Calculated properties

At the r2SCAN ΔSCF on HSE06 geometries level, the mean line of the regular In atoms inside the amorphous InGa3Zn2O8 in a stack of amorphous Al2O3 on amorphous InGa3Zn2O8 (remark: one small model of the interface) shows a ΔEB(In 3d) relative to InCl₃(g) (solid from E_VBM of a-InGa₃Zn₂O₈, gas from E_vac) of -10.33 eV.
According to PBEsol ΔSCF on HSE06 geometries, the mean line of the regular In atoms inside the amorphous InGaZnO4 in a stack of amorphous Al₂O₃ on an amorphous InGaZnO₄ substrate (remark: one small model of the interface) has a ΔEB(In 3d) relative to InCl₃(g) (solid from E_VBM of a-InGaZnO₄, gas from E_vac) of -10.08 eV.
According to HSE06 ΔSCF, the mean line of the regular In atoms inside the amorphous InGa3Zn2O8 in a stack of amorphous HfO₂ on an amorphous InGa₃Zn₂O₈ substrate (remark: one small model of the interface) has a ΔEB(In 3d) relative to InCl₃(g) (solid from E_VBM of a-InGa₃Zn₂O₈, gas from E_vac) of -11.18 eV.
At the PBEsol ΔSCF on HSE06 geometries level, the mean line of the regular In atoms inside the amorphous InGaZn4O7 in a stack of amorphous HfO₂ on an amorphous InGaZn₄O₇ substrate (remark: one small model of the interface) shows a ΔEB(In 3d) relative to InCl₃(g) (solid from E_VBM of a-InGaZn₄O₇, gas from E_vac) of -10.10 eV.